Simulation summary

At the r²SCAN+rVV10 level, CuAsSe₂ [Pnma, no. 62] shows a mean atomic volume of 22 Å³ per atom.